Calculated properties

Q: What does derived from HSE06, and from the study of self-trapping (r2SCAN, with the carrier's self-interaction removed), with any spin-orbit correction give for BaAs2O6 in C2/c, no. 15?
A: The theoretical conduction band minimum relative to the small hole polaron level, with any spin-orbit correction to E_g is 2.72 eV.